First-principles data

Task: estimate the GGA-PBE result for Si2Sb3AsO14 (P3) (remark: doubtful).
Answer: directional harmonic mean hole mass ⟨1/m_h*⟩⁻¹ 4.366 m₀

Q: What does rVV10 give for a sheet of ScSbSeTe2 (R3m) (1 layer)?
A: The directional harmonic mean hole mass ⟨1/m_h*⟩⁻¹ is 0.204 m₀.

Q: What does revTPSS give for SnGe2O6 (C2/c)?
A: The directional harmonic mean hole mass ⟨1/m_h*⟩⁻¹ is 2.625 m₀.

Q: What does DFT-LDA give for a 2D sheet of 2H-WTe2 (1-layer)?
A: The directional harmonic mean hole mass ⟨1/m_h*⟩⁻¹ is 0.426 m₀.

Task: estimate the r²SCAN+D3(BJ) result for Sb4S3Se3 (P2/m).
Answer: directional harmonic mean hole mass ⟨1/m_h*⟩⁻¹ 0.448 m₀

Task: estimate the optB86b-vdW result for Ge2SSe (P2_1/m).
Answer: directional harmonic mean hole mass ⟨1/m_h*⟩⁻¹ 0.584 m₀

Q: What does GGA-PBEsol give for Na2LiN3O6 (Imm2) (remark: doubtful)?
A: The directional harmonic mean hole mass ⟨1/m_h*⟩⁻¹ is 4.096 m₀.

Task: estimate the GGA-PBEsol result for TiSiC2 (P6_3mc).
Answer: directional harmonic mean hole mass ⟨1/m_h*⟩⁻¹ 0.675 m₀

Task: estimate the r²SCAN+D3(BJ) result for InGaSeTe (R3m).
Answer: directional harmonic mean hole mass ⟨1/m_h*⟩⁻¹ 0.231 m₀

Task: estimate the DFT-LDA result for a 2D sheet of SnPtS2Se2 (C2/m) (1-layer).
Answer: directional harmonic mean hole mass ⟨1/m_h*⟩⁻¹ 0.390 m₀

Task: estimate the GGA-PBEsol result for InAl2B3N6 (Cm) (remark: doubtful).
Answer: directional harmonic mean hole mass ⟨1/m_h*⟩⁻¹ 1.401 m₀

Q: What does GGA-PBEsol give for Bi2Te2S (R3m)?
A: The directional harmonic mean hole mass ⟨1/m_h*⟩⁻¹ is 0.150 m₀.

Q: What does r²SCAN+rVV10 give for a 2D sheet of 2H-MoTe2 (P6_3/mmc) (3-layer slab) (remark: doubtful: two programs disagree under rev-vdW-DF2)?
A: The directional harmonic mean hole mass ⟨1/m_h*⟩⁻¹ is 1.839 m₀.

Q: What does GGA-PBEsol give for ScIn2GaAl2N6 (Cm)?
A: The directional harmonic mean hole mass ⟨1/m_h*⟩⁻¹ is 1.978 m₀ and the excess enthalpy over a mechanical mixture of Cm ScGa3Al2N6 and Cm ScIn3Al2N6 is 1.108 meV/atom.

Task: estimate the GGA-PBE result for Tl3NS3 (R3m) (remark: doubtful: the gap is so narrow that the bands may be inverted).
Answer: directional harmonic mean hole mass ⟨1/m_h*⟩⁻¹ 0.679 m₀

Q: What does PBE+D3 give for a 2D sheet of 1T-SnSe2 (P-3m1) (2-layer slab)?
A: The directional harmonic mean hole mass ⟨1/m_h*⟩⁻¹ is 0.320 m₀.